The (10-10) face of LaIr [P6₃/mmc] (d_slab = 15.4 Å) was studied in vdW-DF-cx, where its density of states within about 0.2 eV of the Fermi level equals 0.469 states/eV per atom.
A (001) slab of Ba₃Pd₃Cu (thickness t ≈ 15 Å (ordered-cell indices)) was studied in optB88-vdW, where its density of states within about 0.2 eV of the Fermi level equals 0.327 states/eV per atom.
The (110) face of Sc₅SnBi₄ [I4/m] (d_slab = 19.8 Å) was studied in HSE06, where its density of states within about 0.2 eV of the Fermi level equals 0.276 states/eV per atom.
Within HISS, the (11-20) face of Co₃Cu [R-3m] (d_slab = 3.7 Å) (remark: doubtful: the cells may be in different spin or electronic states, so their differences needn't come from the stated change) is found to have a density of states within about 0.2 eV of the Fermi level of 0.168 states/eV per atom, a spin polarisation near the Fermi level of 12.80 % and a largest spin moment on one atom of 2.340 μB.
The (100) face of RuRhCo [I4mm] (d_slab = 9.2 Å) was studied in PBEsol, where its density of states within about 0.2 eV of the Fermi level equals 1.425 states/eV per atom, its spin polarisation near the Fermi level equals -7.67 % and its largest spin moment on one atom equals 1.728 μB.
The (101) surface of TiNb [P4/nmm] (11.6 Å film) was studied in PBEsol, where its density of states within about 0.2 eV of the Fermi level equals 1.603 states/eV per atom.
Ti₂Ru₃Ni₂Al₃ [C2/m] was studied in LDA, where its density of states within about 0.2 eV of the Fermi level equals 0.575 states/eV per atom.
Within r²SCAN, InSn₂ [I4/mmm] is found to have a density of states within about 0.2 eV of the Fermi level of 0.499 states/eV per atom.
Within HSE12s, Ba₂AuCu [Fm-3m] is found to have a density of states within about 0.2 eV of the Fermi level of 0.833 states/eV per atom and a mean Fermi velocity of 5.545 10⁵ m/s.
A two-dimensional crystal of Ti₂Te₂P [R-3m] (thickness of 2 layers) was studied in LDA, where its density of states within about 0.2 eV of the Fermi level equals 0.468 states/eV per atom.
Within optPBE-vdW, Pu2Ni2Sn [P4/mbm] (remark: not the ground state) is found to have a density of states within about 0.2 eV of the Fermi level of 2.994 states/eV per atom, a spin polarisation near the Fermi level of 82.92 % and a largest spin moment on one atom of 5.034 μB.
The (10-10) face of hafnium nitride [P6₃/mmc] (d_slab = 8.1 Å) was studied in PBEsol, where its density of states within about 0.2 eV of the Fermi level equals 0.349 states/eV per atom.
Within r²SCAN, the (110) surface of VHfTaC3 [I4mm] (8.8 Å film) is found to have a density of states within about 0.2 eV of the Fermi level of 0.394 states/eV per atom.
Within HSE03, the (010) face of Sc₃As₂S [Immm] (d_slab = 8.0 Å) is found to have a density of states within about 0.2 eV of the Fermi level of 0.272 states/eV per atom.
Within HSE06, the (001) face of Ni₂GaP [P2₁/c] (d_slab = 7.8 Å) is found to have a density of states within about 0.2 eV of the Fermi level of 0.373 states/eV per atom.
Within r²SCAN, a (100) slab of ScGeTe (thickness t ≈ 10 Å (ordered-cell indices)) (remark: doubtful) is found to have a density of states within about 0.2 eV of the Fermi level of 0.477 states/eV per atom.
The (100) surface of TiAgAl2 [I-4m2] (7.8 Å film) was studied in HSE06, where its density of states within about 0.2 eV of the Fermi level equals 0.651 states/eV per atom.
The (010) face of Sc₆O₅ [C2/m] (d_slab = 9.4 Å) was studied in r²SCAN, where its density of states within about 0.2 eV of the Fermi level equals 0.589 states/eV per atom.
The (001) face of Pd₅Al₂ [C2/c] (d_slab = 7.1 Å) was studied in AM05, where its density of states within about 0.2 eV of the Fermi level equals 0.363 states/eV per atom.
Within PBEsol, the (100) surface of MgLaPd2Zn [I-4m2] (4.0 Å film) (remark: doubtful) is found to have a density of states within about 0.2 eV of the Fermi level of 0.540 states/eV per atom.
Within r2SCAN+D3(BJ)-ATM, the (001) face of ScCu₂Si [Cmcm] (d_slab = 12.6 Å) is found to have a density of states within about 0.2 eV of the Fermi level of 0.284 states/eV per atom.
Rh₅Pd [P4/mmm] was studied in optPBE-vdW, where its density of states within about 0.2 eV of the Fermi level equals 1.528 states/eV per atom.
Within HSE06, the (10-10) face of MgYAl [P6₃/mmc] (d_slab = 13.1 Å) is found to have a density of states within about 0.2 eV of the Fermi level of 0.663 states/eV per atom.
The (11-20) face of Y₃PdAg₂ [P-3m1] (d_slab = 10.0 Å) was studied in r²SCAN, where its density of states within about 0.2 eV of the Fermi level equals 0.800 states/eV per atom.